DFT results

1. Mg2Hg2SSe3 (P3m1), biaxially strained by -3% in the (10-10) plane, cell otherwise fixed: r2SCAN+rVV10 calculated band-gap energy 0.49 eV
2. CaC2-type BaO2, under uniaxial strain of -1.5% in the [110] direction: r2SCAN+D4 calculated band-gap energy 2.76 eV
3. Rb2CaCd2Te4 (C2/m), on the lattice of Cs2CaCd2Te4: GW (G0W0 from r2SCAN) calculated band-gap energy 2.65 eV
4. Mg2AgInSe4 (I-42m), at 1 GPa: r2SCAN0 calculated band-gap energy 3.17 eV
5. Hf2ZrTiO8 (Cmm2): DSH calculated band-gap energy 5.32 eV
6. Ag2O3 (Fdd2), -1.5% uniaxial strain along [001]: AM05 calculated band-gap energy 0.42 eV
7. Co2HfGa (P4/mmm): WC calculated band-gap energy 0.00 eV
8. BaZnIn3 (I-4m2): r2SCAN+D4+SOC calculated band-gap energy 0.00 eV